Computed values

Ta2N2PCl (space group Pc), +1% biaxial strain in the (010) plane / PBE / longest P–neighbour distance in the first coordination sphere: 2.543 Å / out-of-plane strain ε_⊥ for the (010) orientation: -0.533 %
ordered Ta0.5Nb0.5P (space group Imm2), biaxially strained by -3% in the (010) plane / PBEsol / longest P–neighbour distance in the first coordination sphere: 2.505 Å / out-of-plane strain ε_⊥ for the (010) orientation: 2.756 %